Calculated properties

We ran HSE on the TaNb11 (001) surface (space group #71) (4.9 Å film) and found that its density of states N(E) averaged over approximately EF ± 0.2 eV is 0.599 states/eV per atom. When a neutral vacancy on the Ga sublattice (V_Ga) (site 3 of 3) in Ba2In3Ga4Sn (space group #115) (30-atom cell) is calculated with GGA-PBEsol, the density of states N(E) averaged over approximately EF ± 0.4 eV is 0.359 states/eV per atom. We ran BEEF-vdW on the TiPt2Zn2 (001) surface (space group #12) (8.8 Å film) and found that its density of states N(E) averaged over approximately EF ± 0.2 eV is 0.533 states/eV per atom. We ran GGA-PBEsol on ScRhAu2 (space group #119) (remark: without LO-TO splitting) and found that its highest Γ-point phonon frequency is 219 cm⁻¹.